Calculated properties

formula & system & theory & remark & ΔΦBn at the top interface vs. the unmodified interface [eV] \\
\hline
short-circuited Mo(110)/wurtzite Al0.67Sc0.33N(0001)/Mo(110) capacitor & 8 cation planes thick, ordered alloy with zigzag chains of the rarer cation, bcc Mo strained to fit the film, abrupt single-domain model, with Al in place of the metal of the electrode's first plane at its top interface, polarized toward the top interface & r2SCAN+rVV10 & not checked against measurements; an electrode reconstructed & -0.05 \\